crystal; space group; functional; remark; result
W3Ag; Immm; GGA-PBEsol; -; "Voigt-Reuss-Hill Poisson ratio ν_VRH 0.346; longitudinal sound speed in the polycrystalline material 4.726 km s⁻¹; aggregate shear-wave velocity VS 2.295 km s⁻¹; ΘD (elastic) 305.1 K"
AgMoNi₂; I4/mmm, No. 139; GGA-PBEsol; -; Voigt-Reuss-Hill Poisson ratio ν_VRH 0.391
MoSi₂V; Pmm2, No. 25; GGA-PBEsol; -; "Voigt-Reuss-Hill Poisson ratio ν_VRH 0.368; longitudinal sound speed in the polycrystalline material 6.607 km s⁻¹; aggregate shear-wave velocity VS 3.015 km s⁻¹; ΘD (elastic) 423.5 K"
Ca₄Pd; Pm3̄m, No. 221; GGA-PBEsol; -; "Voigt-Reuss-Hill Poisson ratio ν_VRH 0.277; longitudinal sound speed in the polycrystalline material 4.309 km s⁻¹; aggregate shear-wave velocity VS 2.392 km s⁻¹; ΘD (elastic) 241.6 K"
NbAu; Pmma; GGA-PBEsol; -; "Voigt-Reuss-Hill Poisson ratio ν_VRH 0.354; longitudinal sound speed in the polycrystalline material 4.521 km s⁻¹; aggregate shear-wave velocity VS 2.151 km s⁻¹; ΘD (elastic) 280.8 K"
alpha-AlF₃; R3̄c, No. 167; GGA-PBEsol; doubtful: two programs disagree under PBEsol; Voigt-Reuss-Hill Poisson ratio ν_VRH -0.007
AuSbSr₂; Fm3̄m, No. 225; GGA-PBEsol; -; "Voigt-Reuss-Hill Poisson ratio ν_VRH 0.252; longitudinal sound speed in the polycrystalline material 3.320 km s⁻¹; aggregate shear-wave velocity VS 1.911 km s⁻¹; ΘD (elastic) 204.8 K"
Ti4FeS4; I4/m; GGA-PBEsol; -; "Voigt-Reuss-Hill Poisson ratio ν_VRH 0.260; longitudinal sound speed in the polycrystalline material 6.704 km s⁻¹; aggregate shear-wave velocity VS 3.821 km s⁻¹; ΘD (elastic) 511.3 K"